According to ωB97X-D3(BJ), the WH3Cl2 + AlH3 → WH4Cl + AlH2Cl TS (ligand exchange, gas phase) (doublet path, step 1 of 2) has a r_Al–Cl (bond formed during the reaction) of 2.11 Å and an Al-Cl Mayer bond order (bond formed by the reaction) of 1.15.

According to ωB97X-D3(BJ), the pre-reaction complex of the gas-phase ligand exchange WO2(CH3)Cl + Al(CH3)3 → WO2(CH3)2 + Al(CH3)2Cl (singlet) has a r_Al–Cl (bond formed during the reaction) of 4.09 Å and an Al-Cl Mayer bond order (bond formed by the reaction) of 0.00.